DFT results

| Crystal | Symmetry | System | Method | Remark | Formation energy [eV] |
|---|---|---|---|---|---|
| MgPd2Cu | P4/mmm | neutral C_i, 32-atom supercell, referenced to the pure elements | PET-MAD-S 1.6 (machine-learned potential) | doubtful: it relaxed to a cell whose proportions differ from the given one's by over 8% | 1.62 |
| Ba2IrAgN | P4/mmm | neutral V_N, 30-atom supercell, referenced to the pure elements | r2SCAN+SOC | doubtful: it includes the strain energy of another functional's geometry | 3.91 |
| CuIn2AsTe2 | I-4m2 | neutral Te_As, 30-atom supercell, referenced to the pure elements | HSE06 hybrid DFT | doubtful: it includes the strain energy of another functional's geometry | 0.93 |
| K2CdSn | Cmcm | neutral V_Cd, 32-atom supercell, referenced to the pure elements | DFT-LDA | - | 1.28 |
| WCrMn4 | F-43m | neutral Cr-on-W antisite, 24-atom cell, from the pure elements | r2SCAN meta-GGA | doubtful: the cells may differ in a second way, such as a distortion that only some of them made, so their differences needn't come from the stated change | 0.90 |
| La6SiP2S3 | C2/m | neutral Si-on-P antisite, 36-atom cell, from the pure elements | r2SCAN meta-GGA | - | 2.30 |
| Ta2RhC | R-3m | neutral Rh vacancy, 28-atom cell, from the pure elements | MS-B86bl | doubtful: it includes the strain energy of another functional's geometry | 3.02 |
| Nb5SnGe2 | Fmmm | neutral Sn_i, 32-atom supercell, referenced to the pure elements | r2SCAN meta-GGA | - | 5.30 |